compound	space group	case	theory	remark	result	observed
Be2Hg2MgS5	I-4m2	-	revTPSS	-	hole effective mass (harmonic mean over directions) 0.455 m_e	-
Sc4AsS4	C2/m	-	PBEsol	-	ΘD (elastic) 456.4 K	-
VHf4C2N3	I4mm	-	r2SCAN	-	electronic density of states near the Fermi level (within about 0.2 eV) 0.415 states/eV per atom	-
WC-type TaC	P-6m2	-	r2SCAN	-	second-order elastic constant C13 139.0 GPa; second-order elastic constant C33 786.1 GPa; second-order elastic constant C44 74.04 GPa; VRH Poisson's ratio 0.301; longitudinal wave speed cL in a polycrystal 5.937 km s⁻¹; transverse elastic wave velocity in the polycrystal 3.165 km s⁻¹	TaC (face centered cubic, Fm-3m): Poisson's ratio = 0.24
SnAuCu	I4/mmm	biaxially strained by +2% in the (001) plane	HSE12s	-	computed E_gap 0.0 eV	-
Au2CaSrSi2	P-3m1	-	HSE06	doubtful: it includes the strain energy of another functional's geometry	ΔEf -0.6 eV per atom	-
SnAl2Se	I-42d	-	LAK	-	atomic volume 28 A^3/atom	-
Co7Au2	P-31m	-	HSE06	-	electronic density of states near the Fermi level (within about 0.2 eV) 0.300 states/eV per atom; spin polarization around the Fermi energy -38.09 %; maximum site-projected spin moment 2.183 μB	-
Ti2Co4GeAl	P4/mmm	-	r2SCAN	-	atomic volume 12 A^3/atom	-
Pb2Mg3S4Se	R3m	-	r2SCAN	-	electron effective mass m* 0.81 m_e	-
CoCr3	Pm-3n	[001] axis strained uniaxially by +0.8%	PET-OMat-S (machine-learned potential)	-	energy relative to the unstrained structure 0.765 meV/atom; uniaxial normal stress (compression negative) 2.726 GPa	-
SnPb2S3	Amm2	-	mBJ	-	computed min. direct gap 1.298 eV	-